Simulation summary

Task: estimate the vdW-DF-cx result for Ni2TiSrAs2 (R3m).
Answer: DOS near EF (about ±0.2 eV) 0.329 states/eV per atom

Q: What does PET-OMat-S (machine-learned potential) give for Hf3Si3N8 (P-6)?
A: The B0 is 152 GPa.